Calculated properties

Compound & Space group & System & Functional & Result & expt. \\
\hline
PbSe$_6$Br$_2$ & C2/m, No. 12 & - & r²SCAN+rVV10 & ρ 5.09 g/cm³; energy relative to the most stable decomposition products 64 meV/atom; E$_{coh}$ 2.76 eV per atom & - \\
BGGSe (BaGa$_2$GeSe$_6$) & P1, No. 1 & - & DFT (r2SCAN) & ρ 5.00 g/cm³; energy relative to the most stable decomposition products 6 meV/atom; E$_{coh}$ 3.66 eV per atom & BaGa2GeSe6 (trigonal, R3): density = 5.201 g/cm³ (calculated from lattice parameters, X-ray) \\
chalcopyrite MgSnP$_2$ & - & - & DFT (r2SCAN) & ρ 3.40 g/cm³; energy relative to the most stable decomposition products -10 meV/atom; E$_{coh}$ 3.35 eV per atom & - \\
ScMgPt2 & Fm-3m & - & DFT (r2SCAN) & ρ 11.45 g/cm³; energy relative to the most stable decomposition products 13 meV/atom; E$_{coh}$ 5.40 eV per atom; D(E$_F$) 0.48 per eV per atom & - \\
NaAsSe$_2$ & Cc, No. 9 & - & DFT (r2SCAN) & ρ 3.96 g/cm³; energy relative to the most stable decomposition products -38 meV/atom; E$_{coh}$ 2.90 eV per atom & - \\
BaMg2IrH8 & R-3m & - & r²SCAN+rVV10 & ρ 4.95 g/cm³; energy relative to the most stable decomposition products 71 meV/atom; E$_{coh}$ 3.11 eV per atom; D(E$_F$) 0.19 per eV per atom & - \\
YBi$_2$O$_4$I & P4/mmm, No. 123 & - & DFT (r2SCAN) & ρ 7.83 g/cm³; energy relative to the most stable decomposition products -58 meV/atom; E$_{coh}$ 4.76 eV per atom & - \\
LiLa$_2$TaO$_6$ & P2$_1$/c, No. 14 & - & DFT (r2SCAN) & ρ 7.21 g/cm³; energy relative to the most stable decomposition products 3 meV/atom; E$_{coh}$ 6.84 eV per atom & - \\
BaIn2Sb2 & P63/mmc & - & r²SCAN+rVV10 & ρ 5.74 g/cm³; energy relative to the most stable decomposition products -19 meV/atom; E$_{coh}$ 3.28 eV per atom; D(E$_F$) 0.00 per eV per atom & - \\
LiTiNi$_2$ & Fm$\bar{3}$m, No. 225 & - & DFT (r2SCAN) & ρ 5.96 g/cm³; energy relative to the most stable decomposition products 160 meV/atom; E$_{coh}$ 4.06 eV per atom; D(E$_F$) 0.75 per eV per atom & - \\
Li5Sr2Sb4 & Immm & - & r²SCAN+rVV10 & ρ 4.36 g/cm³; E$_{coh}$ 2.95 eV per atom; D(E$_F$) 0.303 per eV per atom & - \\
CaPd$_2$Ge$_2$ & I4/mmm, No. 139 & - & DFT (r2SCAN) & ρ 7.05 g/cm³; energy relative to the most stable decomposition products -26 meV/atom; E$_{coh}$ 4.34 eV per atom; D(E$_F$) 0.50 per eV per atom & - \\
ThSbTe & P4/nmm, No. 129 & - & r²SCAN+rVV10 & ρ 8.90 g/cm³; energy relative to the most stable decomposition products -48 meV/atom; E$_{coh}$ 5.07 eV per atom; D(E$_F$) 0.41 per eV per atom & - \\
Nb2MoSi2 & P4/mbm & - & DFT (r2SCAN) & ρ 7.32 g/cm³; energy relative to the most stable decomposition products 36 meV/atom; E$_{coh}$ 6.15 eV per atom; D(E$_F$) 0.54 per eV per atom & - \\
Tm2AgIn & P4/mmm & - & DFT (r2SCAN) & ρ 9.73 g/cm³; energy relative to the most stable decomposition products 5 meV/atom; D(E$_F$) 0.55 per eV per atom & - \\
ordered Ga$_{0.5}$Al$_{0.5}$S & P3m1, No. 156 & - & rev-vdW-DF2 & ρ 3.05 g/cm³; energy relative to the most stable decomposition products 84 meV/atom & - \\
Rb$_3$LuGe$_3$O$_9$ & P2$_1$2$_1$2$_1$, No. 19 & - & DFT (r2SCAN) & ρ 4.52 g/cm³; E$_{coh}$ 4.94 eV per atom & - \\
CaAuZn & Pnma, No. 62 & - & BEEF-vdW & ρ 7.40 g/cm³; D(E$_F$) 0.53 per eV per atom & - \\
Nb2RuH & I4/mcm & - & DFT (r2SCAN) & ρ 8.93 g/cm³; E$_{coh}$ 5.57 eV per atom; D(E$_F$) 0.689 per eV per atom & - \\
Li$_2$TiN$_2$ & P$\bar{3}$m1, No. 164 & - & DFT (r2SCAN) & ρ 3.38 g/cm³; energy relative to the most stable decomposition products 27 meV/atom & - \\
Mg$_2$CuZn$_3$ & P6$_3$/mmc, No. 194 & - & DFT (r2SCAN) & ρ 5.54 g/cm³; energy relative to the most stable decomposition products 13 meV/atom; E$_{coh}$ 2.14 eV per atom; D(E$_F$) 0.28 per eV per atom & - \\
ScSb$_2$S$_4$I & C2/m, No. 12 & no spin & r²SCAN+rVV10 & ρ 4.36 g/cm³; E$_{coh}$ 3.85 eV per atom & - \\
KNa$_3$MgCr$_3$O$_{12}$ & C2/c, No. 15 & no spin & DFT (r2SCAN) & ρ 2.92 g/cm³; E$_{coh}$ 4.64 eV per atom & - \\
RaPdHg & P6$_3$/mmc, No. 194 & - & DFT-PBE & ρ 9.37 g/cm³; E$_{coh}$ 2.25 eV per atom; D(E$_F$) 0.34 per eV per atom & - \\
LiVPO4 & P4122 & - & r²SCAN+U & ρ 3.89 g/cm³; energy relative to the most stable decomposition products 47 meV/atom & - \\
Li$_5$Ru$_2$Al$_4$ & R$\bar{3}$m, No. 166 & - & DFT-PBE & ρ 3.59 g/cm³; energy relative to the most stable decomposition products 50 meV/atom; E$_{coh}$ 3.54 eV per atom; D(E$_F$) 0.45 per eV per atom & - \\
CsAu(OH)$_2$ & P1, No. 1 & - & DFT (r2SCAN) & ρ 5.65 g/cm³; energy relative to the most stable decomposition products 55 meV/atom; E$_{coh}$ 3.42 eV per atom & - \\
TiRhBe$_2$ & Fm$\bar{3}$m, No. 225 & - & DFT (r2SCAN) & ρ 6.20 g/cm³; energy relative to the most stable decomposition products 112 meV/atom; E$_{coh}$ 4.93 eV per atom; D(E$_F$) 0.35 per eV per atom & - \\
Heusler DyPd₂Sn & - & - & DFT (r2SCAN) & ρ 10.71 g/cm³; energy relative to the most stable decomposition products 17 meV/atom; D(E$_F$) 0.47 per eV per atom & - \\
Na$_2$MgTiS$_4$ & Pc, No. 7 & - & DFT (r2SCAN) & ρ 2.03 g/cm³; energy relative to the most stable decomposition products 56 meV/atom; E$_{coh}$ 4.04 eV per atom & - \\
Mg$_2$PBr & Pna2$_1$, No. 33 & - & r²SCAN+rVV10 & ρ 2.48 g/cm³; E$_{coh}$ 3.14 eV per atom & - \\
umangite (Cu$_3$Se$_2$) & - & - & DFT (r2SCAN) & ρ 6.67 g/cm³; energy relative to the most stable decomposition products -38 meV/atom; E$_{coh}$ 3.54 eV per atom; D(E$_F$) 0.77 per eV per atom & density = 6.604 g/cm³ (umangite, X-ray density) \\